Simulation summary

crystal  symmetry  method  electronic permittivity by r2SCAN
Sc4In2O9  P-3c1, trigonal  DFT-r2SCAN  4.33